Computed values

- TaCo8 [I4/mmm], V_Co (q = 0) center (next to 10 Co and 2 Ta), 27-atom cell, Ta-rich: r2SCAN energy of formation 1.41 eV
- VTe2 [P-3m1]: r2SCAN+rVV10 D(E) averaged from about 0.4 eV below to about 0.4 eV above EF 0.722 states/eV per atom, near-EF spin polarization 71.91 %, maximum local spin moment 1.618 μB
- Hf2S3, thin (010)-oriented layer, about 11 Å thick: PBEsol D(E) averaged from about 0.2 eV below to about 0.2 eV above EF 0.417 states/eV per atom
- Nb2MoAlC2 [P3m1]: vdW-DF2 D(E) averaged from about 0.4 eV below to about 0.4 eV above EF 0.495 states/eV per atom
- Bi2Sb2Te3 [R-3m], Pb_Bi center, 1 in 8: MS1 computed highest occupied to lowest unoccupied eigenvalue gap 0.000 eV
- B1 magnesium monoxide, Au_Mg center, 1 in 16: LAK net magnetic moment of the simulation cell (spin only) 1 μB, maximum local spin moment 0.542 μB
- MnNiN2 [I-42d], (110) face, 7.5 Å film: r2SCAN surface energy per unit area 1.48 J m⁻²
- Cu2InS3 [Cm]: HSE06 computed band gap Eg 0.00 eV
- PdAgCu4Sn2 [Pm], Sn_Cu (q = 0) center (site 1 of 4), 32-atom cell, from the pure elements: HSE06 (remark: doubtful: it includes the strain energy of another functional's geometry) energy of formation 0.80 eV
- TaFePt2 [I4/mmm]: HISS D(E) averaged from about 0.2 eV below to about 0.2 eV above EF 0.280 states/eV per atom, near-EF spin polarization -57.74 %, maximum local spin moment 3.272 μB
- stannite Cu2CdSnS4 [I-42m], I substituting for S, 1 in 16: r2SCAN (remark: doubtful) ΔV_atom/V_atom 3.601 %
- CdInAlSe4 [I-4], S_Se center, 1 in 20: r2SCAN substitutional energy -0.22 eV